amorphous InGaZnO4, O atom (bonded to 1 In and 2 Ga; 3.12 Å from the defect) at an O vacancy holding two H (charge +2; as one H on metal and a hydroxyl; the missing O was bonded to 3 In and 1 Ga; nearest metals In at 2.1 Å, In at 2.2 Å, Ga at 2.3 Å, In at 2.4 Å and Ga at 3.4 Å) by HSE06 on r²SCAN geometries (remark: such values missed their lab check; a learned potential made the glass) → C_Q (e²qQ/h) of ¹⁷O 3.30 MHz